Formula  Symmetry  Functional  Remark  Energy of mixing from ScAgTiS4 and ScAgTiSe4 in the Imma structure [meV/atom]
ScAgTiSeS3  C2/m  DFT-HSE06  doubtful: it includes the strain energy of another functional's geometry  10.98